First-principles data

Compound & Space group & Method & E$_{form}$ [eV/atom] \\
\hline
Rb$_{2}$SrAs$_{2}$O$_{7}$ & C2/c & DFT-r2SCAN & -2.1 \\
Cs2AgAmBr6 & Fm-3m & r2SCAN+rVV10 & -1.7 \\